* Ge(100)-(2×1), with one OH and one H on each dimer, and every OH on the same side of the row, band of the Hf-O stretch of O bonded to Ge and Hf (mixed with the motion of the slab's own bonds; Ge-O stretch of O bonded to Ge and Hf; 2 modes per cell) at the reacting site after the step O-H* + Hf(NEtMe)4 → O-Hf(NEtMe)3* + HNEtMe, 1.3 nm² cell: r2SCAN+rVV10 (remark: not checked against measurements; the product may have lower forms) absolute IR intensity A per cell (E-field perpendicular to the surface) 3.8 km/mol
* solution-phase Si–Cl scission by HF (halogen-etched silicon model cluster Si(SiH3)3–Cl, water as solvent), cluster-continuum, 1 added explicit waters, etchant at 1 M, addition–elimination via an adduct: r2SCAN-D4/SMD//B3LYP-D4 (remark: this method missed its lab check) activation free energy at 25 °C (largest rise from the reactants or any earlier minimum) 45.6 kJ/mol, log10 of the Eyring rate constant per bond (s⁻¹) at 25 °C and 1 M etchant 4.8
* bulk solid GaF3 (R-3c), etch reaction GaF3(s) + 3 CF3COOH(g) → Ga(CF3COO)3(g) + 3 HF(g): r2SCAN+rVV10 overall reaction energy per atom removed 2.37 eV
* single Os adatom on the Ru(0001) surface: DFT-PBEsol (remark: the same calculation in r2SCAN+rVV10 missed its lab check on barriers) hopping barrier along the easiest diffusion direction 0.687 eV